DFT results

Formula	Method	Remark	Relative energy of the Bi interstitial or interstitialcy, referenced to the most stable Bi state there [eV]
Bi migration along the Σ5 (310)[001] symmetric tilt grain boundary in fcc Cu	RPBE	the same calculation in r2SCAN missed its lab check	0.32